Calculated properties

Mg3Zn4O7 [R3m], R3m order with 14% unlike pairs by PBE+D3 => ΔE relative to the R3m ordered structure (29% unlike pairs) 2.424 meV per atom
Ga3Al4As7 [R3m, No. 160], R3m order with 14% unlike pairs by HSE06 (remark: doubtful: it includes the strain energy of another functional's geometry) => ΔE relative to the R3m ordered structure (29% unlike pairs) -0.589 meV per atom